Computed values

At the HSE level, L12 LaPd3 (r2SCAN-relaxed structure) shows an average Fermi velocity of 9.28 ×10⁵ m/s. At the GGA-PBEsol level, B3ClLa2 in P-6m2, No. 187 (r2SCAN-relaxed structure) shows an average Fermi velocity of 2.35 ×10⁵ m/s. At the LAK level, Bi7Cu4S12 in C2/m (r2SCAN structure, axes b < c < a) shows an average Fermi velocity of 5.10 ×10⁵ m/s. At the r²SCAN with spin–orbit coupling level, BaGe3 in P63/mmc, No. 194 (r2SCAN-relaxed structure) shows an average Fermi velocity of 11.5 ×10⁵ m/s. At the r²SCAN level, FeSi-type SbZr (r2SCAN-relaxed structure) shows an average Fermi velocity of 5.64 ×10⁵ m/s. At the LAK level, Cd7Sc in Cmcm, No. 63 (relaxed using the r2SCAN functional, a the shortest axis and b the longest) shows an average Fermi velocity of 6.79 ×10⁵ m/s. According to LAK, Au2Si2Y in I4/mmm, No. 139 (r2SCAN-relaxed structure) has an average Fermi velocity of 8.89 ×10⁵ m/s. According to GGA-PBEsol, Hf3P2 in Pnma, No. 62 (r2SCAN-optimized geometry with lattice parameters b < c < a) has an average Fermi velocity of 3.26 ×10⁵ m/s. According to r²SCAN with spin–orbit coupling, hexagonal ReB2 in P63/mmc (r2SCAN structure) has an average Fermi velocity of 8.46 ×10⁵ m/s. At the r²SCAN with spin–orbit coupling level, W2Zr in Fd-3m, No. 227 (r2SCAN-relaxed structure) shows an average Fermi velocity of 6.39 ×10⁵ m/s. According to HSE, SrAl2Si2 in P-3m1 (r2SCAN structure) (remark: its Fermi surface is small, so slight doping could change this greatly) has an average Fermi velocity of 3.30 ×10⁵ m/s. According to r²SCAN with spin–orbit coupling, Au3LiSn4 in P63mc, No. 186 (r2SCAN-relaxed structure) has an average Fermi velocity of 8.15 ×10⁵ m/s. At the LAK level, Bi2Cu2O4Se2Y in I4/mmm, No. 139 (r2SCAN-relaxed structure) shows an average Fermi velocity of 3.31 ×10⁵ m/s. According to GGA-PBEsol, Li2CdPb in F-43m (r2SCAN structure) (remark: the lattice has imaginary phonons at 295 K in one or more functionals) has an average Fermi velocity of 9.05 ×10⁵ m/s. According to GGA-PBEsol, Ag3Pt in Pm-3m, No. 221 (r2SCAN-relaxed structure) has an average Fermi velocity of 9.86 ×10⁵ m/s. According to GGA-PBEsol, Cd4Pt2Sr in P42/mnm, No. 136 (r2SCAN-relaxed structure) has an average Fermi velocity of 8.56 ×10⁵ m/s. At the r²SCAN level, B2 LuMg (r2SCAN-relaxed structure) shows an average Fermi velocity of 5.46 ×10⁵ m/s. According to r²SCAN, L12 Pt3Zr (r2SCAN-relaxed structure) has an average Fermi velocity of 6.93 ×10⁵ m/s. At the r²SCAN with spin–orbit coupling level, ReSiTi in P-62m, No. 189 (r2SCAN-relaxed structure) shows an average Fermi velocity of 3.61 ×10⁵ m/s. At the r²SCAN with spin–orbit coupling level, hexagonal B2Hf (r2SCAN-relaxed structure) shows an average Fermi velocity of 9.94 ×10⁵ m/s. At the GGA-PBEsol level, Ca7Ni4Sn13 in P4/m, No. 83 (r2SCAN-relaxed structure) shows an average Fermi velocity of 3.84 ×10⁵ m/s. According to r²SCAN, InLa2Ni2 in P4/mbm, No. 127 (r2SCAN-relaxed structure) has an average Fermi velocity of 4.24 ×10⁵ m/s. According to r²SCAN, CaInRh in Pnma, No. 62 (r2SCAN-relaxed structure, b < a < c) has an average Fermi velocity of 5.87 ×10⁵ m/s. According to r²SCAN, C15 Ir2La (r2SCAN-relaxed structure) has an average Fermi velocity of 4.08 ×10⁵ m/s. According to r²SCAN, S2SnTa in P63/mmc, No. 194 (r2SCAN-relaxed structure) has an average Fermi velocity of 9.49 ×10⁵ m/s. At the GGA-PBEsol level, HfNiGa in P-62m (r2SCAN structure) shows an average Fermi velocity of 4.31 ×10⁵ m/s. According to r²SCAN, 1T'-MoTe2 (r2SCAN-relaxed structure, b < a < c) (remark: without dispersion, so weakly bound layers or chains may lie too far apart) has an average Fermi velocity of 2.61 ×10⁵ m/s. According to LAK, Chevrel-phase Mo3Se4 (r2SCAN-relaxed structure) has an average Fermi velocity of 1.64 ×10⁵ m/s. At the HSE level, ZrCuGeAs in P4/nmm (r2SCAN structure) shows an average Fermi velocity of 8.38 ×10⁵ m/s. At the GGA-PBEsol level, NiPRh in P-62m, No. 189 (r2SCAN-relaxed structure) shows an average Fermi velocity of 3.16 ×10⁵ m/s. At the r²SCAN with spin–orbit coupling level, IrGa2 in Cmcm (r2SCAN structure, axes a < c < b) shows an average Fermi velocity of 8.32 ×10⁵ m/s. At the GGA-PBEsol level, Ti3O in P312 (r2SCAN structure) shows an average Fermi velocity of 1.70 ×10⁵ m/s.